Formula & Space group & Case & Functional & Remark & Result & expt. \\
\hline
In$_{2}$Ga$_{3}$As$_{4}$Sb & Cm & - & PBE & doubtful: it includes the strain energy of another functional's geometry & formation energy per atom -0.25 eV atom⁻¹ & - \\
Si$_{2}$CGe & Pmn2$_{1}$ & - & r²SCAN & - & D(E) averaged from about 0.2 eV below to about 0.2 eV above E$_{F}$ 0.165 states/eV per atom & - \\
rock-salt PbS & - & Sb$_{S}$ center, 1-in-16 replacement & r²SCAN & doubtful: it includes the strain energy of another functional's geometry & energy of substitution 2.30 eV & - \\
Hf$_{3}$InN$_{4}$ & Pm-3m & Hf$_{In}^{0}$ center, 32-atom simulation cell & PBE & - & D(E) averaged from about 0.4 eV below to about 0.4 eV above E$_{F}$ 0.294 states/eV per atom & - \\
PtNi$_{3}$Si$_{4}$ & Pmc2$_{1}$ & Sn$_{Si}$ center (site 2 of 4), x_Sn = 12.5% & PBEsol & - & D(E) averaged from about 0.4 eV below to about 0.4 eV above E$_{F}$ 0.292 states/eV per atom & - \\
Zr2N & P42/mnm & (001) surface, 6.6 Å film & LDA & - & D(E) averaged from about 0.2 eV below to about 0.2 eV above E$_{F}$ 0.962 states/eV per atom & - \\
rock-salt LuS & Fm-3m & (001) surface, 21.2 Å film & PBE & doubtful: it includes the strain energy of another functional's geometry & surface energy σ 0.51 J/m2 & - \\
wurtzite AlAs & P63mc & (10-10) surface, 7.0 Å film & PBE+D3(BJ)+SOC & - & EA 3.76 eV & AlAs (zincblende, F-43m): electron affinity = 3.5 eV (298 K) \\